Computed values

* aluminium nitride, magnesium–yttrium complex (Mg(Al)–Y(Al)), charge +1, spin 1, about C1 symmetry, nucleus: Al with 4 N at 1.85 to 1.91 Å, 1.91 Å from the atom with the most spin: DFT-HSE06 (remark: the isotropic part lacks core polarization) smallest-magnitude principal component of A(²⁷Al) -12.0 MHz, intermediate-magnitude principal component of A(²⁷Al) -14.1 MHz, largest-magnitude principal component of A(²⁷Al) -14.5 MHz